Q: What does DFT-r2SCAN give for tetragonal scandium manganese silicide (Sc4Mn4Si7) (I4/mmm)?
A: The formation energy per atom is -0.61 eV/atom.

Task: estimate the DFT-r2SCAN result for monoclinic potassium vanadium oxide (KV3O8) (P21/m).
Answer: crystallographic density D_x 3.32 g/cm^3, energy above the convex hull of competing phases -7 meV/atom and E_coh per atom 5.66 eV/atom

Task: estimate the DFT-HSE06 result for PbSb2O6-type CaSb2O6 (remark: or more).
Answer: minimum vertical separation between the two lowest conduction bands near the CBM (HSE06) 3 eV

Task: estimate the r2SCAN+rVV10 result for tetragonal AgCu2SbTe4 (I-42m).
Answer: bulk modulus B_0 53 GPa

Task: estimate the an estimate of Ce³⁺'s light (r2SCAN+U ΔSCF and a learned potential's force constants, scaled to measurement) result for tetragonal BaCN2.
Answer: estimated Ce³⁺ 5d→4f emission energy 2.37 eV

Task: estimate the DD-r2SCANH with spin-orbit coupling result for orthorhombic barium titanium oxide (Ba4Ti3O10) (Fmm2).
Answer: theoretical bandgap energy 4.48 eV

Q: What does DFT-r2SCAN give for rhombohedral Sc-V-Re compound Sc2VRe3 (R-3m)?
A: The crystallographic density D_x is 11.46 g/cm^3, the energy above the convex hull of competing phases is -7 meV/atom, the E_coh per atom is 6.24 eV/atom and the electronic density of states at the Fermi level N(E_F) is 0.58 per eV per atom.

Task: estimate the r2SCAN+rVV10 result for InGaO3 II.
Answer: weighted surface energy γ̄ (Wulff shape) 1.55 J m-2, area fraction of the dominant facet family in the Wulff shape 48 %, Wulff shape flatness 1, Wulff shape elongation 1.276, equilibrium morphology sphericity 0.94 and nanoparticle formation energy (size 5 nm) -1.892 eV/atom